Calculated properties

With r²SCAN, we obtain for PbPt(PO4)2 (space group No. 12) an electron m* (∥ b) of 0.72 m0, a conduction-band effective mass at 3° from [10−1] of 0.87 m0 and an effective mass of electrons in the [101] direction of 7.3 m0.

Calculations on LiTbO2 (space group No. 62) with r²SCAN yield an electron m* (∥ b) of 0.57 m0, an electron effective mass along c of 1.3 m0 and an electron effective mass along the a axis of 3.6 m0.

With r²SCAN, we obtain for HgZnGeS4 (space group I-4) an electron effective mass in the ab plane of 0.24 m0 and an electron effective mass along c of 0.28 m0.

With r²SCAN+rVV10, we obtain for Cs2ThSnTe4 (space group No. 10) an electron m* (∥ b) of 0.42 m0, an effective mass of electrons in the [101] direction of 0.65 m0 and a conduction-band effective mass at 8° from [10−1] of 5.9 m0.

With r²SCAN+rVV10, we obtain for C10H12La2O16 (space group P21/c) an electron effective mass at 7° from the c axis of 10 m0 and an electron m* (∥ b) of 36 m0.

With r²SCAN+rVV10, we obtain for Rb3LiSe2 (space group No. 72) an electron effective mass along the a axis of 0.28 m0, an electron m* (∥ b) of 0.34 m0 and an electron effective mass along c of 0.38 m0.

With r²SCAN+rVV10, we obtain for Cs3AuH4 (space group No. 44) an electron m* (∥ b) of 0.36 m0, an electron effective mass along the a axis of 0.81 m0 and an electron effective mass along c of 2.3 m0.

With r²SCAN, we obtain for Rh2(SO4)3 (space group R-3) an electron effective mass in the ab plane of 5.6 m0 and an electron effective mass along c of 6.0 m0.

With r²SCAN+rVV10, we obtain for Rb2SrNpTe4 (space group P2/m) an electron m* (∥ b) of 2.1 m0 and an electron effective mass along the a axis of 17 m0.

With r²SCAN+rVV10, we obtain for Sr3Ge2As4 (space group No. 14) an electron effective mass m* along a direction tilted 18° from the reciprocal axis a* of 0.40 m0, an electron effective mass at 18° from the c axis of 0.66 m0 and an electron m* (∥ b) of 4.4 m0.

With r²SCAN+U, we obtain for VP2O7 (space group No. 43) an electron effective mass along c of 2.6 m0.

With r²SCAN+rVV10, we obtain for C7H5KOS (space group No. 15) a conduction-band effective mass at 4° from the a axis of 1.6 m0, an electron m* (∥ b) of 2.1 m0 and an electron effective mass me* at 4° from the (001) normal of 4.6 m0.

With r²SCAN+rVV10, we obtain for C14H18N4 (space group No. 7) an electron effective mass at 9° from the c axis of 2.1 m0, an electron effective mass m* along a direction tilted 9° from the reciprocal axis a* of 8.3 m0 and an electron m* (∥ b) of 13 m0.

With r²SCAN+rVV10, we obtain for PbC10N2H8Br2 (space group No. 12) an electron m* (∥ b) of 2.2 m0, an electron effective mass m* along a direction tilted 2° from the reciprocal axis a* of 3.4 m0 and an electron effective mass at 2° from the c axis of 8.1 m0.

Calculations on RbSrNbSe4 (space group No. 11) with r²SCAN+rVV10 yield an electron m* (∥ b) of 0.65 m0, an effective mass of electrons in the [10−1] direction of 1.7 m0 and a conduction-band effective mass at 15° from [101] of 3.6 m0.

Calculations on K3AgGe4 (space group Pmmn) with r²SCAN yield an electron effective mass along c of 0.46 m0, an electron effective mass along the a axis of 0.60 m0 and an electron m* (∥ b) of 0.68 m0.

With r²SCAN+rVV10, we obtain for CsCu2ICl2 (space group No. 11) a conduction-band effective mass at 13° from [10−1] of 0.38 m0, an electron m* (∥ b) of 0.44 m0 and a conduction-band effective mass at 5° from [101] of 0.48 m0.

Calculations on CaMn2(P2O7)2 (space group P1) with r²SCAN+U yield an electron m* (∥ b) of 0.68 m0 and a conduction-band effective mass at 21° from [10−1] of 22 m0.

Calculations on C12H19Ga (space group No. 2) with r²SCAN+rVV10 yield an electron effective mass perpendicular to the ac plane of 3.1 m0, an electron effective mass along the a axis of 19 m0 and an electron effective mass along c of 35 m0.

With r²SCAN, we obtain for LaAlO3 (space group Cmcm) an electron effective mass along the a axis of 0.50 m0, an electron m* (∥ b) of 0.50 m0 and an electron effective mass along c of 0.60 m0.

With r²SCAN, we obtain for K2VPN4 (space group No. 82) an electron effective mass in the ab plane of 2.7 m0 and an electron effective mass along c of 2.5 m0.

With r²SCAN+U, we obtain for Mn3OF6 (space group No. 1) a conduction-band effective mass at 6° from [011] of 15 m0, a conduction-band effective mass at 16° from [1−11] of 18 m0 and an electron effective mass m* along a direction tilted 26° from the reciprocal axis a* of 32 m0.

With r²SCAN+rVV10, we obtain for FeC6N6H4 (space group No. 14) an effective mass of electrons in the [10−1] direction of 4.8 m0, an electron m* (∥ b) of 7.7 m0 and a conduction-band effective mass at 9° from [101] of 9.4 m0.

With r²SCAN+rVV10, we obtain for C8H7BF3K (space group No. 29) an electron effective mass along c of 2.3 m0 and an electron effective mass along the a axis of 2.6 m0.